- pyrochlore In2Si2O7, Ga-on-Si substitution (Ga(Si)), 1/8 substitution: r2SCAN net spin moment of the cell 1 μB, largest spin moment on one atom 0.107 μB
- CaZnO2 (No. 152), Ag-on-Zn substitution (Ag(Zn)), 1/9 substitution: HSE06 (remark: doubtful: it includes the strain energy of another functional's geometry) substitution energy 3.93 eV
- VRhAs (No. 62): PBEsol theoretical band gap 0.00 eV
- V2WSi2 (No. 127), (100) face, 19.3-Å-thick slab: r2SCAN theoretical band gap 0.00 eV
- Sc5FeZn4 (No. 123), (110) face, 4.6-Å-thick slab: r2SCAN density of states within about 0.2 eV of the Fermi level 1.143 states/eV per atom
- Ba2MgAs2 (No. 72), C-on-As substitution (C(As)), 1/12 substitution: r2SCAN net spin moment of the cell 1 μB
- Sr2InGa3S8 (P222): DD-r²SCANH median energy of the optical transitions 7.986 eV
- Pd2Cu7Al3 (Imm2): BEEF-vdW (remark: doubtful: it includes the strain energy of another functional's geometry) formation energy -0.29 eV per atom
- SrB2MnO6 (No. 148), neutral vacant B site (Va(B)), periodic cell with 40 atoms: r2SCAN (remark: doubtful) mean outward shift of the defect site's first shell of neighbours 0.132 Å, largest shift of a host atom 0.245 Å
- Sr2Mg5Si3 (No. 99), neutral Si-on-Mg antisite (Si(Mg)) (8-fold site), 30-atom cell, chemical potentials of the pure elements: MACE-MPA-0 (machine-learned potential) formation energy 0.34 eV
- alpha-TeO2, (101) face, 12.2-Å-thick slab: HSE06 (remark: doubtful: it includes the strain energy of another functional's geometry) surface energy 0.26 J/m²
- chalcopyrite CuGaTe2 (I-42d), (110) surface, 8.5 Å film: LDA (remark: doubtful: it includes the strain energy of another functional's geometry) surface energy 0.57 J/m²
- Sr4HfO6 (R-3c): PBEsol0 theoretical widest gap near the Fermi level 5.981 eV, theoretical gap between filled and empty levels 5.981 eV
- ordered Mo0.5W0.5TlO4 (No. 71): PBEsol density of states within about 0.4 eV of the Fermi level 0.297 states/eV per atom, energy of mixing from MoTlO4 and WTlO4 in the Cmmm structure -7.303 meV/atom
- ordered CuGa0.5Al0.5SSe (No. 5), Cl-on-S substitution (Cl(S)), 25% Cl substitution: optPBE-vdW theoretical widest gap near the Fermi level 0.338 eV, theoretical gap between filled and empty levels 0.000 eV
- Ca3Sc2HfAs6 (No. 12): r²SCAN+SOC (remark: doubtful: it includes the strain energy of another functional's geometry) formation energy -1.36 eV per atom
- Ca2Zn2S3O (No. 25): PBEsol mean electron effective mass 0.27 electron masses
- TaNi4Cu (F-43m), Fe substituting for Ni, 1 in 16: r2SCAN substitution energy 0.57 eV
- MnCr2TeO8 (No. 65), (100) face, 9.5-Å-thick slab: PBEsol (remark: not the ground state) work function 5.45 eV
- Mn3Se4Te2 (No. 156): HISS largest spin moment on one atom 4.077 μB
- KPH (No. 1): PBEsol lattice constant a 4.886 Å, lattice constant b 5.683 Å, lattice constant c 5.985 Å, density 1.644 g/cm³, mean distance to the nearest neighbour 1.855 Å, mean distance from P to its nearest neighbour 1.464 Å
- W2NiP3 (C2/m), (100) surface, 6.1 Å film: PBEsol density of states within about 0.2 eV of the Fermi level 0.798 states/eV per atom
- YGa3Al2 (No. 164), (11-20) face, 11.3-Å-thick slab: PBEsol work function 4.21 eV
- ordered CsCuCdSe0.5S1.5 (No. 8): r²SCAN+rVV10 (remark: doubtful: the cell and its end members may not have kept one structure) energy of mixing from CsCuCdSe2 and CsCuCdS2 in the Cmme structure 1.688 meV/atom
- LiAgScAlSe4 (I-4): PET-OMAD-S (machine-learned potential) shear modulus (Hill average) 11.58 GPa, Young's modulus (Hill average) 31.92 GPa, elastic constant C11 55.53 GPa, elastic constant C12 40.06 GPa, elastic constant C13 37.18 GPa, elastic constant C33 53.92 GPa
- Ta5Pd2 (No. 139), Hf-on-Ta substitution (Hf(Ta)) (next to 5 Pd and 9 Ta), 1/25 substitution: optPBE-vdW density of states within about 0.4 eV of the Fermi level 0.881 states/eV per atom
- KZnP (No. 194): RS-DDH theoretical widest gap near the Fermi level 1.790 eV, theoretical gap between filled and empty levels 1.790 eV
- HfTaMn2 (P4/mmm): PBEsol formation energy -0.22 eV per atom
- double perovskite Ca3TeO6, As-on-O substitution (As(O)) (site 2 of 3), 1/24 substitution: DD-r²SCANH (remark: doubtful) theoretical widest gap near the Fermi level 2.951 eV
- AgCu2I4 (No. 82): AM05 density of states within about 0.4 eV of the Fermi level 0.773 states/eV per atom
- PbFCl-type BiOBr, neutral vacant Br site (Va(Br)), periodic cell with 24 atoms: HSEsol (remark: doubtful) net spin moment of the cell 0.250 μB, largest spin moment on one atom 0.015 μB
- stannite Ag2CdSnSe4, Te-on-Se substitution (Te(Se)), 1/20 substitution: HSE06 theoretical widest gap near the Fermi level 0.703 eV, theoretical gap between filled and empty levels 0.703 eV